Calculated properties

## monoclinic GeSiN₂O [P2₁]
PBE results
remark: doubtful
hole eff. mass (directional harmonic avg.): 7.551 m_e

## orthorhombic Y₂PF₃ [Cmmm], external pressure of 2 GPa
GLLB-SC results
remark: doubtful
hole eff. mass (directional harmonic avg.): 2.999 m_e

## tetragonal K₂CdSiSe₄ [I4̄]
LDA results
remark: doubtful
hole eff. mass (directional harmonic avg.): 1.707 m_e

## tetragonal PbZrO₂Se [P4/mmm], external pressure of 7.5 GPa
optB88-vdW results
remark: doubtful
hole eff. mass (directional harmonic avg.): 0.160 m_e

## bismuth sulfide (Bi₂S₃), sheet
PBEsol results
remark: doubtful
hole eff. mass (directional harmonic avg.): 1.073 m_e

## hexagonal HgZnS₂ [P6₃mc], uniaxial ε_[11̄00] = +2.25%, ε⊥ = 0
r2SCAN results
hole eff. mass (directional harmonic avg.): 0.269 m_e
energy relative to the unstrained structure: 3.076 meV per atom
uniaxial stress (+ tensile, − compressive): 1.975 GPa

## tetragonal GaAl₃N₄ [P4̄m2], under biaxial strain of -2.4% in the (110) plane
PBEsol results
remark: doubtful
hole eff. mass (directional harmonic avg.): 0.659 m_e

## monoclinic In₂Ga₂AlP₅ [Cm], under biaxial strain of -1% in the (010) plane
PBEsol results
hole eff. mass (directional harmonic avg.): 0.222 m_e
energy relative to the unstrained structure: 2.294 meV per atom
average in-plane stress (σxx + σyy)/2 (tensile > 0): -1.607 GPa

## ScAl3O6 [P-3m1]
PBEsol results
hole eff. mass (directional harmonic avg.): 0.814 m_e

## rhombohedral GeSi₇ [R3m], under biaxial strain of -1% in the (0001) plane
LDA results
hole eff. mass (directional harmonic avg.): 0.205 m_e
energy relative to the unstrained structure: 2.611 meV per atom
average in-plane stress (σxx + σyy)/2 (tensile > 0): -2.164 GPa

## half-Heusler TaFeSb [F-43m], -0.5% biaxial strain in the (001) plane
GLLB-SC results
hole eff. mass (directional harmonic avg.): 0.920 m_e

## trigonal Cd₃BeS₃Se [P3m1]
PBEsol results
hole eff. mass (directional harmonic avg.): 0.398 m_e

## PbSi4C5 [R3m], -1.2% biaxial strain in the (0001) plane
PBE results
hole eff. mass (directional harmonic avg.): 0.599 m_e
energy relative to the unstrained structure: 5.026 meV per atom
average in-plane stress (σxx + σyy)/2 (tensile > 0): -5.749 GPa

## monoclinic SnSiO₄ [P2₁/c], uniaxially strained by -1% along [100]
LDA results
hole eff. mass (directional harmonic avg.): 1.513 m_e
energy relative to the unstrained structure: 0.755 meV per atom
uniaxial stress (+ tensile, − compressive): -2.489 GPa

## monoclinic Cs₂Ge₂Cl₃Br₃ [Cm], external pressure of 2 GPa
PBE results
hole eff. mass (directional harmonic avg.): 0.070 m_e

## monoclinic Mg₃SiGe₂N₆ [C2/m]
r2SCAN results
remark: doubtful
hole eff. mass (directional harmonic avg.): 0.692 m_e